| compound | symmetry | case | functional | remark | a<sub>iso</sub>(⁸⁷Sr) [MHz] | ⁸⁷Sr anisotropic hyperfine coupling b (A∥ = a + 2b) [MHz] |
|---|---|---|---|---|---|---|
| ordered Hf<sub>0.5</sub>Zr<sub>0.5</sub>O<sub>2</sub> | Pc, No. 7 | strontium–hydrogen defect pair (Sr<sub>Hf</sub>–H<sub>i</sub>), polar orthorhombic phase, Hf and Zr in alternate (001) planes, charge 0, spin 1/2, about C1 symmetry, nucleus: Sr with 8 O at 2.30 to 3.03 Å and 1 H at 2.81 Å, part of the defect, 2.32 Å from the atom with the most spin | HSE06 | this charge is never the stable one; the isotropic part lacks core polarization | -20.1 | -7.15 |
| tetragonal O<sub>3</sub>SrTi | - | mercury-on-titanium substitution, charge -1, spin 1/2, about C1 symmetry, nucleus: Sr with 11 O at 2.54 to 2.91 Å, 3.41 Å from the atom with the most spin, mean of 2 alike | PBEsol on HSE06 geometries | this charge is never the stable one; some of the distortion may be the host's own; the isotropic part lacks core polarization | 1.00 | 0.01 |